Computed values

At the DFT (r2SCAN) level, a neutral V_Zr center in ZrCo2Si2 (zirconium cobalt silicide) in I4/mmm, tetragonal (in the zirconium-rich limit) shows an E_form of 4.41 eV.